Simulation summary

Task: estimate the PBEsol result for SrCa$_{2}$P$_{2}$ (space group No. 164).
Answer: elastic constant C13 31.44 GPa, elastic constant C33 48.99 GPa, elastic constant C44 35.71 GPa, Poisson's ratio (Hill average) 0.269, longitudinal speed of sound in a polycrystal 5.230 km/s and transverse speed of sound in a polycrystal 2.941 km/s

Task: estimate the LAK result for CrPt4 (space group I4/m) (remark: not the ground state).
Answer: net magnetic moment 0.02 μB per atom